First-principles data

In7GaP8 (space group F-43m)
functional: r2SCAN+rVV10
formation energy: -0.36 eV per atom

BN1−xPx (x = 0.375) (space group P6_3/mmc), substitutionally disordered alloy
functional: r2SCAN+rVV10
remark: The cell didn't keep the structure that is given, since its atoms moved up to 1.5 Å from their sites, the atoms of one kind of site moved 0.48 Å together and it was strained by 20%, so its values are those of a distorted form
formation energy: -0.66 eV per atom

Pt(Te1−xSex)2 (x = 0.26) (space group P-3m1), substitutionally disordered alloy
functional: r2SCAN+rVV10
formation energy: -0.41 eV per atom

CaxCe1−xRh2 (x = 0.75) (space group Fd-3m), substitutionally disordered alloy
functional: r²SCAN
formation energy: -0.54 eV per atom

KNbPdTe3 (space group P2_1/m)
functional: r2SCAN+rVV10
formation energy: -0.72 eV per atom

As2S2.625O0.375 (space group P2_1/c), substitutionally disordered alloy
functional: r2SCAN+rVV10
formation energy: -0.27 eV per atom

KTl2NbO4 (space group Pmn21)
functional: r2SCAN+rVV10
formation energy: -1.93 eV per atom

MgHg2CdS4 (space group I-42m)
functional: r2SCAN+rVV10
formation energy: -0.70 eV per atom